DFT results

Ca2LaNbO6 (space group No. 146), at p = 4 GPa; r2SCAN; change in volume: -3.110 %